DFT results

a shorted capacitor of tetragonal (P4mm) PbTiO3 (001) between SrO-ended SrRuO3(001) electrodes (17 cation planes thick, ending in TiO2, cubic perovskite SrRuO3 strained to fit the film, abrupt single-domain model, with Nb in place of all the outermost cations at its top interface, polarized away from the top interface, planes counted from the interface that the polarization points away from) was studied in r²SCAN+rVV10 (remark: not checked against measurements), where its polar cation–anion off-centring along the film normal in cation layer 7 equals 0.31 angstrom, its polar cation–anion off-centring along the film normal in cation layer 8 equals 0.41 angstrom, its polar cation–anion off-centring along the film normal in cation layer 9 equals 0.31 angstrom, its polar cation–anion off-centring along the film normal in cation layer 10 equals 0.41 angstrom, its polar cation–anion off-centring along the film normal in cation layer 11 equals 0.30 angstrom and its polar cation–anion off-centring along the film normal in cation layer 12 equals 0.40 angstrom. Within r²SCAN+rVV10, a shorted MIM capacitor with a wurtzite Al0.67Sc0.33N(0001) dielectric and Au(001) electrodes (8 cation planes thick, ordered alloy with zigzag chains of the rarer cation, fcc Au strained to fit the film, abrupt single-domain model, planes counted from the interface that the polarization points away from) (remark: not checked against measurements) is found to have a polar cation–anion off-centring along the film normal in cation layer 7 of 0.47 angstrom and a polar cation–anion off-centring along the film normal in cation layer 8 of 0.52 angstrom. a shorted MIM capacitor with a wurtzite Al0.67Sc0.33N(0001) dielectric and Mo(110) electrodes (8 cation planes thick, ordered alloy with zigzag chains of the rarer cation, bcc Mo strained to fit the film, abrupt single-domain model, polarized from bottom to top, with one N vacancy in the outermost layer at the bottom interface, one per 83 Å², neutral cell, planes counted from the interface that the polarization points away from) was studied in r²SCAN+rVV10 (remark: not checked against measurements), where its polar cation–anion off-centring along the film normal in cation layer 7 equals 0.52 angstrom and its polar cation–anion off-centring along the film normal in cation layer 8 equals 0.55 angstrom. Within r²SCAN+rVV10, wurtzite Al0.67Sc0.33N(0001) sandwiched between short-circuited Ru(0001) electrodes (8 cation planes thick, ordered alloy with zigzag chains of the rarer cation, hcp Ru strained to fit the film, abrupt single-domain model, with 2/3 N added for each outermost cation at its top interface, polarized away from the top interface, planes counted from the interface that the polarization points away from) (remark: not checked against measurements) is found to have a polar cation–anion off-centring along the film normal in cation layer 7 of 0.47 angstrom and a polar cation–anion off-centring along the film normal in cation layer 8 of 0.52 angstrom.